aqueous half-reaction [VOF3(OH)(H2O)]⁻ + H⁺ + e⁻ ⇌ [VOF3(H2O)]⁻ + H2O | r2SCAN-D4/SMD//B3LYP-D4 with no outer waters (remark: the same calculation in ωB97M-V/SMD missed its lab check; the method's mean absolute error on like measurements is 0.26 V) | E⁰ vs. standard hydrogen electrode: 0.39 V